Computed values

According to DD-PBE0 on HSE06 geometries, the Si_Hf–Si_Hf center in orthorhombic HfO2 (hafnium(IV) oxide) (space group Pca21, #29) (charge -1, spin 1/2, about C1 symmetry, nucleus: Hf with 7 O at 2.05 to 2.68 Å, 3.24 Å from the atom with the most spin) (remark: this charge is never the stable one; the electron may be partly the host's own; the isotropic part lacks core polarization) has an isotropic hyperfine coupling constant of ¹⁷⁷Hf of 12.6 MHz and a ¹⁷⁷Hf anisotropic hyperfine parameter b (A∥ = a + 2b) of 0.82 MHz. According to r²SCAN on HSE06 geometries, the Ga_Hf–Ti_Hf center in ordered Hf0.5Zr0.5O2 (space group Pc, #7) (polar orthorhombic phase, Hf and Zr in alternate (001) planes, charge 0, spin 1/2, about C1 symmetry, nucleus: Hf with 7 O at 2.10 to 2.28 Å, 3.5 Å from the atom with the most spin) (remark: hardly checked against measurements for such a metal; a lower, rearranged state exists; the isotropic part lacks core polarization) has an isotropic hyperfine coupling constant of ¹⁷⁷Hf of -15.2 MHz and a ¹⁷⁷Hf anisotropic hyperfine parameter b (A∥ = a + 2b) of 0.34 MHz.